N2 dissociation (N2* → 2 N*) on Mo(110) with 5.3 preadsorbed CN per nm², 1.12 nm² cell by harmonic transition-state theory on rev-vdW-DF2 (remark: this method missed its lab check on clean surfaces' barriers; the layer rearranges into a higher form than its reference, and a lower one may exist; any barrier to entering the layer is left out) => log10 of the reaction probability per collision from the gas (300 °C, if the layer doesn't block it) -3.9
reaction Ru(dmbd)(CO)3* → Ru(CO)3* + dmbd* on Ru(0001) precovered with 7.5 H per nm², 1.59 nm² cell, dmbd: 2,3-dimethylbutadiene by harmonic transition-state theory on RPBE//rev-vdW-DF2 (remark: DFT didn't follow the whole path; may be too fast, as any rise to the separated fragments isn't counted) => log10 of the reaction probability per collision from the gas (300 °C, if the layer doesn't block it) -12.6